Formula	Space group	Case	Method	Remark	Energy relative to the Cm ordering [meV atom⁻¹]
Ge2Bi2Te5	P1	P1 order with 56% unlike pairs	LDA	doubtful: it includes the strain energy of another functional's geometry	0.185